First-principles data

| Compound | Space group | System | Functional | Remark | Result |
|---|---|---|---|---|---|
| Nb2S2SeTe | - | sheet | WC+SOC | - | average DOS within approximately ±0.2 eV of the Fermi level 0.814 states/eV per atom |
| Zr3Se | Cmcm | on the lattice of Ti3Se | r²SCAN | - | average DOS within approximately ±0.2 eV of the Fermi level 0.518 states/eV per atom; arithmetic mean of the Voigt and Reuss shear moduli 91.61 GPa; Hill-averaged Young's modulus 245.9 GPa; Poisson's ratio (Hill) 0.342; vL (polycrystal) 6.518 km s⁻¹; transverse acoustic velocity vT in polycrystalline form 3.192 km s⁻¹ |
| monoclinic Pd5NiGe4 (palladium nickel germanide) | Pm | +1.5% [100] uniaxial strain, lateral dimensions fixed | HSE06 | - | average DOS within approximately ±0.2 eV of the Fermi level 0.152 states/eV per atom; E_strain 2.095 meV per atom; applied uniaxial stress (σ > 0 for tension) 2.858 GPa |
| tetragonal La2SnO2 (lanthanum tin oxide) | I4/mmm | - | v2-sregTM | - | average DOS within approximately ±0.2 eV of the Fermi level 0.367 states/eV per atom |
| trigonal intermetallic Mn2Fe3Al4 | P-3m1 | - | mBEEF | doubtful: the cells may be in different spin or electronic states, so their differences needn't come from the stated change | average DOS within approximately ±0.2 eV of the Fermi level 0.493 states/eV per atom; spin polarisation of the electronic states near the Fermi level -6.85 %; largest on-site spin moment 3.124 μ_B |
| Pd2CoSn4 | C2/m | -1.5% biaxial strain in the (001) plane | PBEsol | - | average DOS within approximately ±0.2 eV of the Fermi level 0.439 states/eV per atom; E_strain 3.624 meV per atom; mean in-plane stress (negative in compression) -2.097 GPa |
| tetragonal BaLuCuAlO5 | P4mm | - | PBEsol+SOC | - | average DOS within approximately ±0.2 eV of the Fermi level 0.083 states/eV per atom |
| cubic intermetallic HfFe4Zr | F-43m | +2% [001] uniaxial strain, lateral dimensions fixed | PBEsol | - | average DOS within approximately ±0.2 eV of the Fermi level 0.820 states/eV per atom; spin polarisation of the electronic states near the Fermi level -13.14 %; largest on-site spin moment 1.755 μ_B; MCA energy (positive for easy-axis anisotropy) 0.007 meV per atom; Ku 0.079 MJ/m³; orbital moment of the most magnetic element 0.048 μ_B |
| hexagonal Hf4MgN2O | P-6m2 | - | MS0 | - | average DOS within approximately ±0.2 eV of the Fermi level 0.294 states/eV per atom |
| tetragonal Pb3NiN2O | P4/mmm | - | revTPSS | - | average DOS within approximately ±0.2 eV of the Fermi level 0.483 states/eV per atom; spin polarisation of the electronic states near the Fermi level -28.41 %; largest on-site spin moment 0.515 μ_B |
| rhombohedral Si2C3 | R3m | under 6 GPa pressure | GFN1-xTB (tight binding) | doubtful: it relaxed to a cell whose proportions differ from the given one's by over 8% | average DOS within approximately ±0.2 eV of the Fermi level 0.109 states/eV per atom |
| VFeCoGa | F-43m | +0.8% uniaxial strain along [001] | WC | - | average DOS within approximately ±0.2 eV of the Fermi level 0.803 states/eV per atom; average Fermi velocity 1.478 10⁵ m/s; spin polarisation of the electronic states near the Fermi level 82.83 %; largest on-site spin moment 0.554 μ_B |
| rhombohedral VZrCN | R3m | +1% [0001] uniaxial strain, lateral dimensions fixed | TPSS | - | average DOS within approximately ±0.2 eV of the Fermi level 0.453 states/eV per atom; average Fermi velocity 3.949 10⁵ m/s; E_strain 1.483 meV per atom; applied uniaxial stress (σ > 0 for tension) 4.694 GPa |
| Au3Ag | Pmm2 | - | WC | doubtful | average DOS within approximately ±0.2 eV of the Fermi level 0.314 states/eV per atom |
| tetragonal YCr2Ge2 (yttrium chromium germanide) | I4/mmm | - | PBEsol | - | average DOS within approximately ±0.2 eV of the Fermi level 0.497 states/eV per atom; largest on-site spin moment 2.065 μ_B |
| Sr2Ni6Sn | C2/m | -0.5% uniaxial strain along [100] | r²SCAN+SOC | - | average DOS within approximately ±0.2 eV of the Fermi level 0.848 states/eV per atom |